Calculated properties

[DFT-PBEsol] ordered W0.5Mo0.5Te2, freestanding sheet, +2.4% biaxial strain in its plane: me* = 0.37 m0
[rev-vdW-DF2] ordered MoS0.25Se1.75 (P3m1, trigonal) (remark: doubtful): me* = 0.64 m0
[DFT-PBE] Ge4STeSe2 (Pm), -1% biaxial strain in the (001) plane (remark: doubtful): me* = 0.26 m0
[mBJ] ordered Cd0.8Zn0.2Se (I-4m2, tetragonal): me* = 0.17 m0
[PBE+D3(BJ)] Bi2SSeTe (R3m, rhombohedral) (remark: doubtful: the gap is so narrow that the bands may be inverted): me* = 0.14 m0
[RPBE] ordered Zr0.25Ti0.75O2 (Cmmm, orthorhombic) (remark: doubtful): me* = 1.07 m0
[DFT-PBEsol] ordered Sn0.1Si0.4Ge0.5 (Cm, monoclinic), +2.4% uniaxial strain along [001], other dimensions held (remark: doubtful: the gap is so narrow that the bands may be inverted): me* = 0.13 m0
[PBE+D3(BJ)] BiCl3 (bismuth chloride) (P-31m, trigonal): me* = 0.74 m0